| crystal | symmetry | system | functional | theoretical ε(lowest unoccupied) − ε(highest occupied) [eV] |
|---|---|---|---|---|
| Hg4Se3Te | P3m1 | Ag incorporated on the Hg sublattice (site 1 of 4), substitution level 1/16 | PBEsol0 | 0.000 |